## La_W defect in a free-standing 2H-WSe2 monolayer
HSE06 hybrid DFT results
remark: such values missed their lab check
transition level above valence band (+1/0): -0.13 eV
transition level below conduction band (+1/0): 2.20 eV
transition level relative to the vacuum level (+1/0): -5.60 eV
transition level above valence band (0/-1): 0.95 eV
transition level below conduction band (0/-1): 1.13 eV
transition level relative to the vacuum level (0/-1): -4.52 eV

## amorphous multicomponent oxide with In, Ga and Zn cations in a mole ratio of 1:2:1, O atom (neighbours Ga at 1.83 Å (which has 4 O), Ga at 1.85 Å (4 O), Zn at 1.99 Å (4 O); 3.11 Å from the defect) at an O vacancy (charge +2; the missing O was bonded to 3 Ga; nearest metals Ga at 2.5 Å, Ga at 2.6 Å, Ga at 2.8 Å, Zn at 3.5 Å and Ga at 3.6 Å)
HSE06 ΔSCF on r²SCAN geometries results
remark: not checked against measurements; a learned potential made the glass; includes a lasting rearrangement of the glass; without the cell's charged background, about 0.2 eV higher per unit of positive charge
core-level O 1s binding-energy shift (relative to its element's mean in the defect-free film): 0.44 eV

## a-GaZnO (Ga:Zn = 1:1), O atom (of those within 4 Å) whose 1s level changes most at an O vacancy holding one H (charge -1; with two electrons trapped on metals)
r²SCAN ΔSCF results
remark: not checked against measurements; a learned potential made the glass; without the cell's charged background, about 0.2 eV higher per unit of positive charge; most sites are probably less stable than at charge +1
core-level O 1s binding-energy shift (relative to its element's mean in the defect-free film, mean over 6 sites): -0.54 eV
core-level O 1s binding-energy shift (relative to its element's mean in the defect-free film, lowest of 6 sites): -1.22 eV
core-level O 1s binding-energy shift (relative to its element's mean in the defect-free film, highest of 6 sites): 0.35 eV

## the reaction TiI4* → TiI3* + I* on Al-terminated Al3Ti(110)
RPBE//rev-vdW-DF2 results
activation barrier from the adsorbed reactant: 0.05 eV
energy of the transition state relative to the gas-phase reactant: -1.00 eV

## Si(001)-2×1 with all other surface sites capped by H, band of the antisymmetric N-H stretch of NH2 bonded to Ge (one mode per cell) at the reacting site after the step NH3(g) → NH2* + H* (at the two atoms of one dimer (bare Ge and bare Ge)), slab model with a cell area of 2.4 nm²
DFT (PBEsol) results
remark: not checked against measurements; the product may have lower forms; rough, from few k-points
infrared intensity (per cell, summed over both in-plane directions): 48 km/mol

## Li2CuAs [P6_3/mmc, no. 194], r²SCAN geometry
HSE06 hybrid DFT results
mean Fermi velocity: 4.75 ×10⁵ m/s

## wurtzite AlN alloyed with Mg and Zr at 16.7% and 16.7% of the cation sites, respectively, (0001) thin film under +2% biaxial strain, one quasirandom Al32Mg8Zr8N48 supercell, monodomain state
r2SCAN meta-GGA results
remark: not checked against measurements
piezoelectric constant e33: 2.95 C/m²
piezoelectric constant e31: -0.59 C/m²
piezoelectric constant e15: -0.15 C/m²
piezoelectric constant e31,f of a clamped film: -2.43 C/m²

## the gas-phase ion-pair formation e⁻ + Mo(CO)2(PF3) → Mo(CO)(PF3)⁻ + CO⁺ + e⁻
B2GP-PLYP-D3(BJ)//ωB97X-D3(BJ) results
remark: not checked against measurements
thermochemical threshold energy at 0 K: 15.31 eV